Calculated properties

CaZnSeTe (R3m) | evGW0@r2SCAN | calculated minimum direct band gap: 1.591 eV
TaIr7 (Fm-3m) | DFT (r2SCAN) | mass density: 21.70 g/cm³ | avg. NN distance r_NN: 2.744 angstrom | lattice constant a: 7.760 angstrom | ⟨d_NN⟩ (Ir site, 12-fold coordination): 2.744 angstrom